Formula & Symmetry & Theory & Result & experimental value \\
\hline
Ca$_3$PI$_3$ & No. 214 & DFT (r2SCAN) & density 3.72 g/cm³; energy above competing phases -17 meV/atom; cohesive energy 3.67 eV/atom & - \\
Zn$_5$InTe$_6$ & No. 156 & DFT (r2SCAN) & density 5.72 g/cm³; cohesive energy 2.47 eV/atom & - \\
Os3AlSi2 & P-3m1 & DFT (r2SCAN) & density 14.11 g/cm³; energy above competing phases 2 meV/atom; cohesive energy 6.64 eV/atom; states at Fermi level 0.33 per eV per atom & - \\
stibiocolumbite (NbSbO$_4$) & - & DFT (r2SCAN) & density 5.65 g/cm³; energy above competing phases -33 meV/atom; cohesive energy 5.67 eV/atom & density 5.728 g/cm³ (stibiocolumbite, calculated from X-ray cell) \\
ordered Zr$_{0.5}$Ti$_{0.5}$N & No. 166 & DFT (PBEsol) & density 6.57 g/cm³; energy above competing phases 52 meV/atom; states at Fermi level 0.38 per eV per atom & - \\
ZnAlSbTe & Pmn21 & r2SCAN+rVV10 & density 4.95 g/cm³; energy above competing phases 9 meV/atom; cohesive energy 3.06 eV/atom & - \\
Cu$_2$WTe$_4$ & No. 121 & rev-vdW-DF2 & density 7.03 g/cm³; energy above competing phases 57 meV/atom & - \\
Cu$_6$NbO$_8$ & No. 97 & DFT (r2SCAN) & density 5.25 g/cm³; energy above competing phases 122 meV/atom; cohesive energy 4.62 eV/atom; states at Fermi level 0.32 per eV per atom & - \\
RbBaZrNbO$_6$ & No. 129 & DFT (r2SCAN) & density 5.93 g/cm³; energy above competing phases -6 meV/atom; cohesive energy 6.37 eV/atom & - \\
GeSi3 & P-3m1 & r2SCAN+rVV10 & density 3.15 g/cm³; energy above competing phases 8 meV/atom; cohesive energy 4.62 eV/atom & - \\
YVRu2 & P4/mmm & DFT (r2SCAN) & density 8.69 g/cm³; energy above competing phases 84 meV/atom; cohesive energy 5.61 eV/atom; states at Fermi level 0.65 per eV per atom & - \\
NaTi5O4 & P63/mmc & r2SCAN+rVV10 & density 4.77 g/cm³; cohesive energy 6.01 eV/atom; states at Fermi level 0.179 per eV per atom & - \\
Tb$_2$Fe$_2$NiSi$_5$ & No. 72 & DFT (r2SCAN) & density 6.95 g/cm³; energy above competing phases 52 meV/atom; states at Fermi level 0.38 per eV per atom & - \\
Sn$_2$Ir$_3$O$_{10}$ & No. 65 & DFT (r2SCAN) & density 9.63 g/cm³; energy above competing phases 34 meV/atom; cohesive energy 5.04 eV/atom; states at Fermi level 0.29 per eV per atom & - \\
Cs$_4$Ag$_{21}$Cd$_{12}$ & No. 147 & r2SCAN+rVV10 & density 6.88 g/cm³; energy above competing phases 28 meV/atom; cohesive energy 2.34 eV/atom; states at Fermi level 0.33 per eV per atom & - \\
monoclinic K1 Mo10 S26 Ti3 & Pm, #6 & DFT (r2SCAN) & density 3.36 g/cm³; energy above competing phases 68 meV/atom; cohesive energy 4.77 eV/atom & - \\
TiSi$_3$C$_4$ & No. 160 & DFT (r2SCAN) & density 3.56 g/cm³; energy above competing phases 210 meV/atom; cohesive energy 6.40 eV/atom & - \\
Yb6Cu23 & Fm-3m & DFT (r2SCAN) & density 9.58 g/cm³; energy above competing phases 33 meV/atom; cohesive energy 3.65 eV/atom; states at Fermi level 0.56 per eV per atom & - \\
Bi$_{14}$Mo$_5$O$_{36}$ & No. 5 & DFT (r2SCAN) & density 7.92 g/cm³; energy above competing phases 1 meV/atom; cohesive energy 4.62 eV/atom & - \\
Ba8Zr3TiSe2S14 & P4mm & vdW-DF3-opt2 & density 4.37 g/cm³; energy above competing phases 29 meV/atom & - \\
Ca$_7$PtGa$_{16}$Se$_{16}$S$_{16}$ & No. 3 & DFT (PBEsol) & density 4.35 g/cm³; energy above competing phases 43 meV/atom & - \\
Ti9Sn4C6 & P-3m1 & DFT (r2SCAN) & density 6.14 g/cm³; energy above competing phases 23 meV/atom; cohesive energy 6.13 eV/atom; states at Fermi level 0.30 per eV per atom & - \\
Cs5Ge3 & Amm2 & DFT (r2SCAN) & density 2.95 g/cm³; cohesive energy 2.03 eV/atom; states at Fermi level 0.39 per eV per atom & - \\
NdMgAl$_{44}$Si$_{14}$ & No. 83 & DFT (r2SCAN) & density 3.05 g/cm³; energy above competing phases 182 meV/atom; states at Fermi level 0.38 per eV per atom & - \\
La3GaHf5Se3S10 & C2/m & DFT (r2SCAN) & density 6.24 g/cm³; energy above competing phases 38 meV/atom; cohesive energy 5.68 eV/atom; states at Fermi level 0.27 per eV per atom & - \\
Ba3TeO6 & R-3 & r2SCAN+rVV10 & density 5.70 g/cm³; energy above competing phases 103 meV/atom; cohesive energy 5.10 eV/atom & - \\
V$_2$O$_5$ & No. 12 & DFT (r2SCAN) & density 3.38 g/cm³; energy above competing phases 13 meV/atom; cohesive energy 5.83 eV/atom & V2O5 (Pmmn): cohesive energy 5.56 eV per atom; V2O5 (shcherbinaite, Pmmn): density 3.36 g/cm³ (synthetic) \\
PtSbTe & No. 198 & r2SCAN+rVV10 & density 10.40 g/cm³; energy above competing phases 49 meV/atom; cohesive energy 4.24 eV/atom; states at Fermi level 0.43 per eV per atom & - \\
Ba$_2$H$_3$(OH) & No. 11 & r2SCAN+rVV10 & density 4.45 g/cm³; energy above competing phases 5 meV/atom; cohesive energy 3.52 eV/atom & - \\
Mn$_3$Ge & No. 107 & DFT (r2SCAN) & density 7.16 g/cm³; energy above competing phases 27 meV/atom; states at Fermi level 0.50 per eV per atom & - \\
MgHfAs$_2$ & No. 141 & DFT (r2SCAN) & density 7.19 g/cm³; cohesive energy 4.38 eV/atom; states at Fermi level 0.073 per eV per atom & - \\
monoclinic CeS$_2$ & - & DFT (r2SCAN) & density 5.02 g/cm³; cohesive energy 5.35 eV/atom; states at Fermi level 0.029 per eV per atom & CeS2 (cubic): density 5.07 g/cm³; CeS2 (phase not stated): cohesive energy 385.25 kcal/mol \\